B2GP-PLYP-D3(BJ)//ωB97X-D3(BJ) run on gaseous Si(SiH3)F2, name: difluoro(silyl)silicon (remark: not checked against measurements) finished: ionization energy without geometry relaxation = 8.52 eV, EA (vertical) = 1.19 eV, adiabatic electron affinity (EA_a) = 1.84 eV, anion vertical electron detachment energy (VEDE) = 2.38 eV
PBE0-D3(BJ)//ωB97X-D3(BJ) run on gaseous HCS, name: thioformyl radical (remark: not checked against measurements) finished: ionization energy without geometry relaxation = 8.64 eV, EA (vertical) = 0.34 eV, adiabatic electron affinity (EA_a) = 0.77 eV, anion vertical electron detachment energy (VEDE) = 1.22 eV
B2GP-PLYP-D3(BJ)//ωB97X-D3(BJ) run on gaseous Ti(NCO)4, name: tetrakis(isocyanato)titanium (remark: not checked against measurements) finished: ionization energy without geometry relaxation = 10.80 eV, adiabatic ionisation energy = 10.65 eV, EA (vertical) = 2.14 eV, adiabatic electron affinity (EA_a) = 2.81 eV, anion vertical electron detachment energy (VEDE) = 3.46 eV
CCSD(T)//ωB97X-D3(BJ) run on gaseous RuO2Br2, name: dibromodioxoruthenium (remark: not checked against measurements) finished: ionization energy without geometry relaxation = 9.88 eV, adiabatic ionisation energy = 9.81 eV, EA (vertical) = 2.72 eV, adiabatic electron affinity (EA_a) = 3.28 eV, anion vertical electron detachment energy (VEDE) = 3.29 eV
r2SCAN-D4//ωB97X-D3(BJ) run on gaseous Si(nPr)(OMe), name: methoxo(propyl)silicon (remark: not checked against measurements) finished: ionization energy without geometry relaxation = 7.81 eV, adiabatic ionisation energy = 7.36 eV, adiabatic electron affinity (EA_a) = 0.38 eV, anion vertical electron detachment energy (VEDE) = 0.56 eV
PBE0-D3(BJ)//ωB97X-D3(BJ) run on gaseous TaH2Cl, name: chlorodihydridotantalum (remark: not checked against measurements) finished: ionization energy without geometry relaxation = 8.09 eV, adiabatic ionisation energy = 7.76 eV, EA (vertical) = 0.99 eV
B2GP-PLYP-D3(BJ)//ωB97X-D3(BJ) run on gaseous AlH3(PH3), name: trihydrido(phosphine)aluminium (remark: not checked against measurements) finished: ionization energy without geometry relaxation = 10.22 eV, adiabatic ionisation energy = 9.01 eV, adiabatic EA (anion relaxes to weakly associated fragments) = 0.04 eV, anion vertical detachment energy (anion consists of loosely bound fragments) = 2.71 eV
CCSD(T)//ωB97X-D3(BJ) run on gaseous TeCl, name: tellurium monochloride (remark: not checked against measurements) finished: ionization energy without geometry relaxation = 8.87 eV, adiabatic ionisation energy = 8.85 eV, EA (vertical) = 2.17 eV, anion vertical electron detachment energy (VEDE) = 2.36 eV
ωB97M-V//ωB97X-D3(BJ) run on gaseous MoOBr2, name: dibromooxomolybdenum (remark: not checked against measurements) finished: ionization energy without geometry relaxation = 9.41 eV, adiabatic ionisation energy = 9.14 eV, EA (vertical) = 2.19 eV, adiabatic electron affinity (EA_a) = 2.31 eV, anion vertical electron detachment energy (VEDE) = 2.37 eV
PBE0-D3(BJ)//ωB97X-D3(BJ) run on gaseous AlMe2(SH), name: dimethyl(sulfanyl)aluminium (remark: not checked against measurements) finished: ionization energy without geometry relaxation = 9.60 eV, adiabatic ionisation energy = 9.09 eV, adiabatic electron affinity (EA_a) = 0.26 eV, anion vertical electron detachment energy (VEDE) = 1.12 eV
PBE0-D3(BJ)//ωB97X-D3(BJ) run on gaseous SnH3, name: tin trihydride (remark: not checked against measurements) finished: ionization energy without geometry relaxation = 8.40 eV, adiabatic ionisation energy = 7.63 eV, EA (vertical) = 1.26 eV, adiabatic electron affinity (EA_a) = 1.83 eV, anion vertical electron detachment energy (VEDE) = 2.25 eV
PBE0-D3(BJ)//ωB97X-D3(BJ) run on gaseous AlOCl2, name: dichlorooxoaluminium (remark: not checked against measurements) finished: ionization energy without geometry relaxation = 11.62 eV, adiabatic IP (cation undergoes rearrangement) = 10.27 eV, EA (vertical) = 2.95 eV, adiabatic electron affinity (EA_a) = 3.45 eV, anion vertical electron detachment energy (VEDE) = 3.93 eV